Computed values

formula; system; functional; remark; Bader charge of the attacked Zn [e]; Bader charge of the leaving O [e]; Bader charge of the molecule's attacking H [e]; Bader charge of the transferred H [e]
a-Zn2SiO4; reaction Zn-O + H2 → Zn-H + H-O of one molecule with one Zn-O bond, barrier top at a typical 1.94 Å bond, attacked Zn 4-fold coordinated by O, leaving O bound to 1 Si and 2 Zn at 101° and 134° to the bond; r²SCAN+rVV10; "a learned potential made the glass; other bonds change too; reducing the cations instead may be far more favourable"; 1.25; -1.45; -0.38; 0.46